Computed values

Compound; Space group; System; Method; ⁶⁹Ga nuclear quadrupole coupling eQV_zz/h [MHz]; Voronoi spin population of the atom [electrons]
wurtzite GaN; P63mc; Mn on Ga's site next to Zn on Ga's site, charge +1, spin 1, about Cs symmetry, nucleus: Ga with 4 N at 1.93 to 2.03 Å, 3.2 Å from the atom with the most spin; DD-PBE0 on HSE06 geometries; 26.0; 0.007
beta-Ga2O3; C2/m; Fe on Ga's site next to Li on Ga's site, charge 0, spin 5/2, on the Ga site with 4 O at a mean 1.84 Å and the Ga site with 6 O at a mean 2.00 Å, about C1 symmetry, nucleus: Ga with 6 O at 1.93 to 2.07 Å, 4.68 Å from the atom with the most spin; DD-PBE0 on HSE06 geometries; 12.8; -0.007